Formula  System  Functional  Remark  Result
gaseous ZrF3(OH)  name: trifluoro(hydroxo)zirconium  ωB97M-V without VV10//ωB97X-D3(BJ)  -  permanent electric dipole moment 2.66 D
gaseous Rh(SiH3)(CO)2  -  ωB97X-D3(BJ)  -  magnitude of the dipole moment 2.26 D
gaseous GeO(OH)2  name: dihydroxooxogermanium  ωB97M-V without VV10//ωB97X-D3(BJ)  -  permanent electric dipole moment 1.55 D
gaseous TeMe(vinyl)  name: methyl(vinyl)tellurium  ωB97M-V without VV10//ωB97X-D3(BJ)  -  permanent electric dipole moment 0.93 D
gaseous Mg(triaz)2  triaz: 1,3-diisopropyltriazenido  PBE0-D3(BJ)  -  total dipole moment 0.00 D; HOMO energy, E_HOMO -6.01 eV; calculated E_gap (HOMO-LUMO) 5.53 eV; zero-point vibrational energy 1072.3 kJ mol⁻¹; S°(298 K) 692 J/(mol K); harmonic wavenumber of the most intense infrared absorption 1424 1/cm
gaseous Ta(OH)2  -  PBE0-D3(BJ)  a ground state's spin is unsure  total dipole moment 1.31 D; HOMO energy, E_HOMO -5.10 eV; calculated E_gap (HOMO-LUMO) 3.32 eV; zero-point vibrational energy 67.2 kJ mol⁻¹; S°(298 K) 300 J/(mol K); harmonic wavenumber of the most intense infrared absorption 4015 1/cm
an isolated pair of neutral In and Ta atoms  lowest electronic state found, positive if the Ta end is positive  scalar-relativistic r2SCAN  -  dipole moment with the atoms 0.9 Å apart 3.31 D; dipole moment with the atoms 1 Å apart 0.58 D; dipole moment with the atoms 1.1 Å apart 1.09 D; dipole moment with the atoms 1.2 Å apart 3.44 D; dipole moment with the atoms 1.3 Å apart 3.38 D; dipole moment with the atoms 1.4 Å apart 3.12 D
gaseous InCl2(OtBu)  -  PBE0-D3(BJ)  -  total dipole moment 2.56 D; HOMO energy, E_HOMO -8.17 eV; calculated E_gap (HOMO-LUMO) 5.79 eV; zero-point vibrational energy 334.6 kJ mol⁻¹; S°(298 K) 451 J/(mol K); harmonic wavenumber of the most intense infrared absorption 1212 1/cm
gaseous InBr3(NH3)  -  PBE0-D3(BJ)  -  total dipole moment 5.58 D; HOMO energy, E_HOMO -8.10 eV; calculated E_gap (HOMO-LUMO) 6.11 eV; zero-point vibrational energy 107.1 kJ mol⁻¹; S°(298 K) 425 J/(mol K); harmonic wavenumber of the most intense infrared absorption 1198 1/cm
gaseous Rh(C5Me5)(chd)  chd: 1,3-cyclohexadiene  PBE0-D3(BJ)  -  total dipole moment 1.39 D; HOMO energy, E_HOMO -5.11 eV; calculated E_gap (HOMO-LUMO) 4.80 eV; zero-point vibrational energy 912.3 kJ mol⁻¹; S°(298 K) 577 J/(mol K); harmonic wavenumber of the most intense infrared absorption 3036 1/cm
gaseous C7F8  name: octafluorotoluene  ωB97M-V without VV10//ωB97X-D3(BJ)  -  permanent electric dipole moment 0.98 D; mean static electronic polarizability ⟨α⟩ 13.0 Å3
isolated Al⁰–Rh⁰ atom pair  lowest electronic state located, positive if the negative end points away from Rh  scalar-relativistic r2SCAN  -  dipole moment with the atoms 1.1 Å apart 3.91 D; dipole moment with the atoms 1.2 Å apart 2.24 D; dipole moment with the atoms 1.3 Å apart 1.16 D; dipole moment with the atoms 1.4 Å apart 0.47 D; dipole moment with the atoms 1.5 Å apart 0.13 D; dipole moment with the atoms 1.6 Å apart 0.04 D
gaseous Al(C2H5)2Br  -  PBE0-D3(BJ)  -  dipole moment (magnitude) 2.19 D; HOMO eigenvalue -7.32 eV; calculated ΔE_HOMO-LUMO 6.55 eV; ZPE 342.1 kJ mol⁻¹; S°(298 K) 413 J/(mol K)
isolated Fe⁰–Pb⁰ atom pair  lowest electronic state located, positive if the negative end points away from Pb  scalar-relativistic r2SCAN  -  dipole moment with the atoms 0.35 Å apart -1.74 D; dipole moment with the atoms 0.4 Å apart -1.30 D; dipole moment with the atoms 0.45 Å apart 1.94 D; dipole moment with the atoms 0.5 Å apart 3.17 D; dipole moment with the atoms 0.6 Å apart 3.75 D; dipole moment with the atoms 0.7 Å apart 4.00 D
isolated Br⁰–Bi⁰ atom pair  lowest electronic state located, positive if the negative end points away from Bi  scalar-relativistic r2SCAN  -  dipole moment with the atoms 0.8 Å apart -2.85 D; dipole moment with the atoms 0.9 Å apart -2.34 D; dipole moment with the atoms 1 Å apart -2.07 D; dipole moment with the atoms 1.1 Å apart -2.02 D; dipole moment with the atoms 1.2 Å apart -2.10 D; dipole moment with the atoms 1.3 Å apart -2.21 D
gaseous GaMe(PH3)  name: methyl(phosphine)gallium  ωB97M-V without VV10//ωB97X-D3(BJ)  -  permanent electric dipole moment 1.85 D